Simulation summary

Q: What does r2SCAN meta-GGA give for Mg substituting for Ti at the coincidence interface of C54 TiSi2(001) with Si-terminated 3C-SiC(111) (most stable site, one solute atom per 0.59 nm², matched at 3:7 surface cells, rotated by 10.7°, SiC strained by 1.6% and 1%, with a the shortest axis and c the longest) (remark: an idealized interface, with no sites tried inside the SiC)?
A: The shortest Mg–Si interatomic distance involving the solute is 2.62 angstrom, the shortest Mg–Ti interatomic distance involving the solute is 2.94 angstrom, the shortest Mg–C interatomic distance involving the solute is 3.34 angstrom, the Q_Bader(Mg solute) is 1.60 e and the Voronoi volume of the Mg solute is 15.5 Å³.